{"compound": "amorphous multicomponent oxide with In, Ga and Zn cations in a mole ratio of 2:1:1", "system": "O atom (bonded to 2 In and 1 Ga; 3.47 Å from the defect) at an O vacancy holding one H (charge -1; as H on metal; the missing O was bonded to 3 In and 1 Zn; nearest metals Zn at 1.9 Å, In at 2.2 Å, In at 2.2 Å, In at 2.8 Å and Zn at 3.5 Å)", "method": "HSE06 on r²SCAN geometries", "remark": "such values missed their lab check; a learned potential made the glass; it may ionize in a larger cell; metals trap two of the electrons, and in HSE06 such forms are almost never as stable as charge +1", "oxygen-17 quadrupolar coupling C_Q [MHz]": 4.30}
{"compound": "one Ta atom on free-standing monolayer 1T-SnS2 with one S vacancy in the upper face", "system": "at the transition state for passing through", "method": "r²SCAN+rVV10", "deformation energy of the sheet [eV]": 4.52}
{"compound": "pristine Cu(111)", "system": "Ge atom (bonded to 3 Cu of the surface) of reacted GeH2 (split into Ge (on Cu) and 2 × H (on Cu)), coverage = 1.14/nm2", "method": "PBEsol ΔSCF on r²SCAN+rVV10 geometries", "remark": "its lab check passed, but had no case like this; a 3p hole stands in for the 3d one; other products may be lower", "BE(Ge 3d5/2) relative to the Fermi edge with single-line experimental calibration [eV]": 28.51}
{"compound": "O-terminated TiN(111) (1 ML of O on the sites of the next N layer, with H on one third of the O atoms)", "system": "Cl atom (in ClMoO2; bonded to Mo) of the adsorbed product of the step O-H* + MoO2Cl2 → O-MoO2Cl* + HCl, coverage = 1.08/nm2", "method": "r²SCAN+rVV10", "remark": "an idealized termination; the product may have lower forms", "d(Cl–Mo) [angstrom]": 2.25, "height above the topmost non-hydrogen atom of the adsorbate-free surface [angstrom]": 2.9}
{"compound": "SiI adsorbed on Si-terminated PtSi(011) (axes b < a < c)", "method": "r²SCAN+rVV10//rev-vdW-DF2", "remark": "the same calculation in rev-vdW-DF2 missed its lab check; some starts fell apart, so it may be short-lived", "formation energy referenced to gas-phase SiH₄, HI and H₂ [eV]": -1.29}
{"compound": "monoclinic hafnium(IV) oxide", "system": "Nᵢ defect, M_tot = 1 μ_B at q = +2, M_tot = 0 μ_B at q = +1", "method": "DD-r²SCAN", "remark": "the host also self-traps holes; such values missed their lab check", "photon energy of vertical emission on hole capture at charge +1, if radiative [eV]": 0.58, "vertical optical transition energy for hole ionization at q = +2 [eV]": 4.62}
{"compound": "near-interface oxygen vacancy in a-Al₂O₃/a-SiO₂", "system": "distance to interface 2 = 1.2 Å, in a-Al₂O₃, Al coordination number 2", "method": "r2SCAN meta-GGA", "remark": "one site in one model; includes a wider rearrangement of the stack; not converged with the cell's size; a lower structure may be missing; the same calculation in HSE06 missed its lab check", "U_eff = E(q+1) + E(q−1) − 2E(q) at q = +1 [eV]": -0.58}
{"compound": "an O vacancy with added 2 H near the interface of amorphous HfO2 on amorphous InGaZn4O7", "system": "5.4 Å into the amorphous HfO2 from interface 1", "method": "HSE06 hybrid DFT", "remark": "one site in one model; the defect moves or rebonds away from this site; a lower structure may be missing; not checked against measurements", "total binding energy with respect to 2 isolated H atoms (positive = stable), with the charge state held at +2 [eV]": 4.26}
{"compound": "gas-phase dissociative ionization e⁻ + GeCl2(NMe2) → GeCl2⁺ + NMe2 + 2 e⁻", "method": "r²SCAN-D4//ωB97X-D3(BJ)", "remark": "not checked against measurements", "thermochemical threshold at 0 K [eV]": 11.25}
{"compound": "second transition state in the aqueous oxidation of the Ge-Si bond of GeF3-SiH3 (a cluster model of SiGe) by peracetic acid", "system": "3 further explicit waters, etchant at 1 mol/L, multistep oxidation; at this point: 2 Ge-O bonds form, O-O breaks and 2 H transfers", "method": "ωB97M-V/SMD//B3LYP-D4", "q_IAO(central Ge) [e]": 1.12, "intrinsic atomic orbital (IAO) charge of the departing silicon [e]": 1.03, "WBI of the forming Ge–O bond": 0.28}
{"compound": "a-InGaO (In:Ga = 1:1)", "system": "In atom (bonded to 6 O at 2.10 to 2.36 Å) (the lower in coupling of 2 such), undefected host, quenched structure no. 3", "method": "LAK on r²SCAN geometries", "remark": "such values missed their lab check, which had only other elements; a learned potential made the glass", "¹¹⁵In quadrupole coupling C_Q (eQV_zz/h) [MHz]": 73}
{"compound": "bare Ru(0001) surface", "system": "reaction HfCl4 → HfCl3* + Cl* at a full inhibitor layer of benzaldehyde (bound by benzaldehyde → C7H5O* + ½ H2; 2.5 per nm²), less one molecule per cell,, slab cell with a surface area of 1.57 nm²", "method": "rev-vdW-DF2//r²SCAN+rVV10", "remark": "not checked against measurements; other bonds change too; the inhibitors move aside, over an unknown barrier", "reaction energy to the adsorbed products, relative to the separated reactants [eV]": -1.54}